Computed values

[SevenNet-l3i5 (machine-learned potential)] AlIn2GaTe3Se (space group Immm) (remark: doubtful: the cell and its end members may not have kept one structure): mixing energy relative to In₃GaTe₃Se and Al₃GaTe₃Se in the Immm structure = 14.35 meV atom⁻¹